Calculated properties

the gas-phase dissociative ionization e⁻ + Cr(C2Me2)(CO)4 → Cr(C2Me2)(CO)3⁺ + CO + 2 e⁻ (C2Me2: 2-butyne) was studied in B2GP-PLYP-D3(BJ)//ωB97X-D3(BJ) (remark: not checked against measurements; a ground state's spin is unsure), where its thermochemical threshold energy at 0 K equals 9.69 eV. Within a collision-limit estimate on ωB97M-V//PBE0-D3(BJ), the gas-phase reaction Ti(OMe)3(SMe) → Ti(OMe)3 + SMe (remark: not checked against measurements) is found to have a log10 of an upper bound on the high-pressure rate constant in s⁻¹ (200 °C) of -10.1, a log10 of an upper bound on the high-pressure rate constant in s⁻¹ (300 °C) of -5.0 and a log10 of an upper bound on the high-pressure rate constant in s⁻¹ (400 °C) of -1.4.